Computed values

We ran r²SCAN+rVV10 on SiMe3(OEt) adsorbed on bare Cu(111) (not dissociated, surface concentration 0.67E14 cm-2) and found that its shortest O-Cu bond length between adsorbate and surface is 2.38 angstrom, its largest change in Si-O bond length on adsorption is 0.033 angstrom and its largest change in C-O bond length on adsorption is 0.020 angstrom.